At the r2SCAN molecular dynamics level, one impact of a neutral 50 eV Ar atom on β-Si3N4(0001) with 6.0 F per nm² and 6.0 NH per nm² (perpendicular impact on a slab at 0 K, lateral offsets of 0.15 Å from H lying 0.7 Å above the uppermost host atom and 0.52 Å from N lying 0.2 Å below it, depth positive below that atom) (remark: one trajectory, not a mean) shows a depth of the projectile (at 0.8 fs) of -3.64 Å, a depth of the projectile (at 5 fs) of -2.99 Å, a depth of the projectile (at 9.2 fs) of -2.34 Å, a depth of the projectile (at 13.5 fs) of -1.70 Å, a depth of the projectile (at 16.7 fs) of -1.27 Å and a depth of the projectile (at 18.3 fs) of -1.09 Å.